L21 Rh₂CuSn, +1.2% (001) biaxial strain
functional: MACE-MPA-0 (machine-learned potential)
E_strained − E_unstrained: 1.509 meV/atom
⟨σ_∥⟩ (tension positive): 1.420 GPa

CdIn₂GeO₆ (P6̄m2)
functional: r2SCAN
density of electronic states g(E) within roughly 0.2 eV on either side of the Fermi level: 0.078 states/eV per atom

GeSi₉C₂ (P3m1), (0001) biaxial strain, ε_∥ = +2.25%, ε_⊥ = 0
functional: GFN1-xTB (tight binding)
density of electronic states g(E) within roughly 0.4 eV on either side of the Fermi level: 0.071 states/eV per atom
E_strained − E_unstrained: 13.14 meV/atom
⟨σ_∥⟩ (tension positive): 5.178 GPa

VCl₃ (R3̄)
functional: r2SCAN+rVV10
remark: not the ground state
net magnetization: 0.00 Bohr magnetons per atom

orthorhombic NbPO₅ (Pnma), -2% axial strain in the [100] direction
functional: PBEsol
average electron effective mass: 0.81 m_e

MoReSe₄ (P6̄m2)
functional: LDA
remark: doubtful: it includes the strain energy of another functional's geometry
ΔH_f: -0.40 eV per atom

CoNiAl2 (Cmcm), +1% biaxial strain in the (001) plane
functional: MACE-MPA-0 (machine-learned potential)
E_strained − E_unstrained: 2.514 meV/atom
⟨σ_∥⟩ (tension positive): 3.314 GPa

GaAl₃O₆ (R3)
functional: MACE-MPA-0+D3(BJ) (machine-learned potential)
ΔH_f: -2.96 eV per atom

Cd₅S₄Se (Cm)
functional: r2SCAN
average electron effective mass: 0.14 m_e

AgAl (R3̄m)
functional: rVV10
remark: doubtful
average v_F: 8.552 10⁵ m/s

MgCdZn₄O₆ (P3m1), uniaxial strain ∥ [11̄00]: +1.5%, transverse dimensions constant
functional: PBEsol
remark: doubtful: the gap is so narrow that the bands may be inverted
directionally averaged hole effective mass (harmonic mean): 0.545 m_e

rock-salt AlAs
functional: r2SCAN
bulk elastic modulus: 92 GPa
measured: AlAs (zincblende, F-43m): bulk modulus = 77 GPa

BaSnO₂, 2D sheet, keeping the PbSnO₂ lattice
functional: r2SCAN+rVV10
remark: doubtful
ionization energy: 4.80 eV

BiBr3 (P6322), -3% biaxial strain in the (0001) plane
functional: r2SCAN+D3(BJ)
computed energy gap: 2.17 eV

SiC7 (P-43m), +2.4% biaxial strain in the (001) plane, other dimensions held
functional: GFN1-xTB (tight binding)
lowest ω_opt(Γ) (< 0 if imaginary): 485.4 cm⁻¹

CdZnS₂ (R3m), -0.8% axial strain in the [0001] direction
functional: Stillinger-Weber (force field)
E_strained − E_unstrained: 0.500 meV/atom
uniaxial stress (tension positive): -0.909 GPa